Crystal & System & Functional & Remark & Relaxation energy in charge state 0, from the equilibrium geometry of charge state -1 [eV] & Huang–Rhys factor in charge state 0, starting from the geometry of charge state -1 & Effective mode energy in charge state 0, one-dimensional 0/-1 configuration coordinate [meV] & Relaxation energy in charge state -1, from the equilibrium geometry of charge state 0 [eV] & Huang–Rhys factor in charge state -1, starting from the geometry of charge state 0 & Effective mode energy in charge state -1, one-dimensional 0/-1 configuration coordinate [meV] \\
\hline
ZB InP & H interstitial defect, overall spin moment 1 μB when the defect charge is 0, 0 μB when it is -1, metastable arrangement when it is 0 & HISS & one charge is never the lowest (negative U); such values missed their lab check & 0.53 & 40 & 13 & 0.54 & 34 & 15 \\